First-principles data

At the DFT-r2SCAN level, hexagonal magnesium palladium antimonide (MgPd₆Sb₂) (P6̄2m, #189) shows a real dielectric function ε1(633 nm) of -9.7 and an imaginary part of the dielectric function at 633 nm of 18.

At the r²SCAN+rVV10 level, rhombohedral indium titanium selenide (InTi₃Se₆) (R3̄, #148) shows a real dielectric function ε1(633 nm) of 2.7 and an imaginary part of the dielectric function at 633 nm of 6.3.

At the DFT-r2SCAN level, monoclinic Ni-Cu-Zn compound NiCu₃Zn₂ (C2/m, #12) shows a real dielectric function ε1(633 nm) of -14 and an imaginary part of the dielectric function at 633 nm of 14.

According to DFT-r2SCAN, rhombohedral Ba-Mg-Ag compound Ba₃Mg₂Ag₇ (R3̄m, #166) has a real dielectric function ε1(633 nm) of -14 and an imaginary part of the dielectric function at 633 nm of 13.

According to DFT-r2SCAN, monoclinic Ca-Ni-Pd compound Ca₃NiPd (P2₁/m, #11) has a real dielectric function ε1(633 nm) of -7.5 and an imaginary part of the dielectric function at 633 nm of 12.

At the DFT-r2SCAN level, monoclinic titanium tantalum niobium carbide (Ti₂TaNbC₄) (P2/m, #10) shows a real dielectric function ε1(633 nm) of 4.5 and an imaginary part of the dielectric function at 633 nm of 7.8.

At the DFT-r2SCAN level, tetragonal Ba-Ag-Ga compound BaAg₂Ga₂ (P4/nmm, #129) shows a real dielectric function ε1(633 nm) of -12 and an imaginary part of the dielectric function at 633 nm of 16.

According to DFT-r2SCAN, tetragonal Mg-Zr compound MgZr (P4/nmm, #129) has a real dielectric function ε1(633 nm) of -5.4 and an imaginary part of the dielectric function at 633 nm of 28.

According to DFT-r2SCAN, monoclinic hafnium titanium carbide (HfTi₅C₅) (C2/m, #12) has a real dielectric function ε1(633 nm) of 1.1 and an imaginary part of the dielectric function at 633 nm of 17.

According to DFT-r2SCAN, orthorhombic Rh-Pd-Sn compound Rh₃PdSn₂ (Cmmm, #65) has a real dielectric function ε1(633 nm) of -2.6 and an imaginary part of the dielectric function at 633 nm of 23.

According to DFT-r2SCAN, CoBiAs (P21/c) has a real dielectric function ε1(633 nm) of 17 and an imaginary part of the dielectric function at 633 nm of 33.

According to DFT-r2SCAN, rhombohedral Ba-Pd-Bi compound Ba₃Pd₈Bi (R3m, #160) has a real dielectric function ε1(633 nm) of 4.7 and an imaginary part of the dielectric function at 633 nm of 17.